InGaZnO4 [P2/m], substitutional Tc impurity at the Ga site, Ga and Zn ordered in rows, charge +2, spin 1, about Cs symmetry, nucleus: In with 6 O at 2.15 to 2.31 Å, 3.67 Å from the atom with the most spin by PBEsol on HSE06 geometries => NQCC of ¹¹⁵In 211 MHz, spin-up minus spin-down electron count in the atom's Voronoi cell 0.006 electrons
bixbyite In2O3 [Ia-3], vacancy of O, charge +1, spin 1/2, about C1 symmetry, nucleus: In with 5 O at 2.10 to 2.18 Å, 4.12 Å from the atom with the most spin by r2SCAN on HSE06 geometries (remark: probably depends on the cell's size) => NQCC of ¹¹⁵In 298 MHz, spin-up minus spin-down electron count in the atom's Voronoi cell 0.056 electrons